Simulation summary

formula, system, functional, remark, isotropic ¹¹⁵In hyperfine coupling [MHz], principal ¹¹⁵In hyperfine value (smallest in size) [MHz], principal ¹¹⁵In hyperfine value (middle in size) [MHz], principal ¹¹⁵In hyperfine value (largest in size) [MHz]
"InGaZnO4 (amorphous, low density, 5.53 g/cm³)", "In atom (neighbours O at 2.12, 2.15 and 2.17 Å; H at 1.78 Å; nearest metal Ga at 3.34 Å; 1.78 Å from the defect) at an O vacancy holding one H (charge 0; as H on metal; the missing O was bonded to 4 In; nearest metals In at 2.1 Å, In at 2.2 Å, In at 2.6 Å, In at 2.7 Å and Ga at 3.6 Å)", r²SCAN, not checked against measurements; a learned potential made the glass; this method's Ga and In couplings were 30 to 70% too small in two measured radicals; the isotropic part lacks core polarization; this form is never the stable one in HSE06, 633, 567, 567, 766
amorphous indium gallium oxide with an atomic In:Ga ratio of 3:1, "In atom (neighbours O at 2.09, 2.10, 2.13, 2.21 and 2.21 Å; nearest metal In at 3.24 Å; 2.32 Å from the defect) at an O vacancy (charge +1; the missing O was bonded to 3 In and 1 Ga; nearest metals Ga at 1.8 Å, In at 2.3 Å, In at 2.4 Å, In at 3.2 Å and In at 3.7 Å)", r²SCAN, not checked against measurements; a learned potential made the glass; it may ionize in a larger cell; this method's Ga and In couplings were 30 to 70% too small in two measured radicals; the isotropic part lacks core polarization; this form is never the stable one in HSE06, 158, 148, 150, 176
amorphous indium gallium zinc oxide with an atomic ratio of In:Ga:Zn = 4:2:3, "In atom (neighbours O at 2.08, 2.12, 2.12, 2.18 and 2.22 Å; nearest metal In at 3.21 Å; 4.5 Å from the defect) at an O vacancy (charge +1; the missing O was bonded to 3 In; nearest metals In at 2.1 Å, In at 2.1 Å, In at 2.5 Å, Zn at 2.9 Å and In at 3.3 Å)", r²SCAN, not checked against measurements; a learned potential made the glass; it may ionize in a larger cell; this method's Ga and In couplings were 30 to 70% too small in two measured radicals; the isotropic part lacks core polarization; this form is never the stable one in HSE06, 205, 203, 204, 207
amorphous In-Ga-Zn oxide (In:Ga:Zn = 1:1:2), "In atom (neighbours O at 2.09, 2.13, 2.19, 2.20, 2.23 and 2.29 Å; nearest metal Zn at 2.99 Å; 5.05 Å from the defect) at an O vacancy (charge +1; the missing O was bonded to 1 Ga and 2 Zn; nearest metals Ga at 1.9 Å, Zn at 2.1 Å, Zn at 2.5 Å, Zn at 3.2 Å and Ga at 3.3 Å)", HSE06 on r²SCAN geometries, not checked against measurements; a learned potential made the glass; this method's Ga and In couplings were 30 to 70% too small in two measured radicals; the isotropic part lacks core polarization; this form is never the stable one in HSE06, 72.7, 69.4, 69.7, 78.8
amorphous indium gallium zinc oxide with an atomic ratio of In:Ga:Zn = 1:1:4, "In atom (neighbours O at 2.07, 2.08, 2.18, 2.19 and 2.23 Å; nearest metal Zn at 2.98 Å; 4.87 Å from the defect) at an O vacancy (charge +1; the missing O was bonded to 4 Zn; nearest metals Zn at 2.0 Å, Zn at 2.1 Å, Zn at 2.2 Å, Zn at 3.2 Å and Zn at 3.3 Å)", HSE06 on r²SCAN geometries, not checked against measurements; a learned potential made the glass; this method's Ga and In couplings were 30 to 70% too small in two measured radicals; the isotropic part lacks core polarization; this form is never the stable one in HSE06, 57.8, 56.2, 56.4, 60.8
amorphous indium gallium zinc oxide with an atomic ratio of In:Ga:Zn = 2:1:3, "In atom (neighbours O at 2.08, 2.09, 2.18, 2.20 and 2.31 Å; H at 2.02 Å; nearest metal Zn at 3.00 Å; 2.02 Å from the defect) at interstitial H (charge 0; as H on metal; nearest metals Zn at 1.7 Å, In at 2.0 Å, Zn at 2.8 Å, Zn at 2.9 Å and Zn at 3.0 Å)", HSE06 on r²SCAN geometries, a learned potential made the glass; the structure isn't a minimum in HSE06; this method's Ga and In couplings were 30 to 70% too small in two measured radicals; the isotropic part lacks core polarization; this form is never the stable one in HSE06, -163, -117, -183, -187
amorphous In-Ga-Zn oxide (In:Ga:Zn = 2:1:1), "In atom (neighbours O at 2.13, 2.16, 2.28, 2.29 and 2.39 Å; nearest metal Ga at 3.21 Å; 1.94 Å from the defect) with the most spin in its sphere at an O vacancy (charge +1; the missing O was bonded to 3 In and 1 Ga; nearest metals In at 1.9 Å, In at 2.0 Å, Ga at 2.4 Å, In at 2.8 Å and Zn at 3.3 Å)", r²SCAN, not checked against measurements; a learned potential made the glass; it may ionize in a larger cell; this method's Ga and In couplings were 30 to 70% too small in two measured radicals; the isotropic part lacks core polarization; this form is never the stable one in HSE06, 3939, 3874, 3876, 4067
amorphous indium gallium oxide with an atomic In:Ga ratio of 1:1, "In atom (neighbours O at 2.06, 2.11, 2.14, 2.17 and 2.30 Å; nearest metal Ga at 2.92 Å; 2.34 Å from the defect) at an O vacancy (charge +1; the missing O was bonded to 3 In and 1 Ga; nearest metals Ga at 2.1 Å, In at 2.1 Å, In at 2.3 Å, In at 2.5 Å and Ga at 3.3 Å)", r²SCAN, not checked against measurements; a learned potential made the glass; this method's Ga and In couplings were 30 to 70% too small in two measured radicals; the isotropic part lacks core polarization; this form is never the stable one in HSE06, 350, 336, 338, 375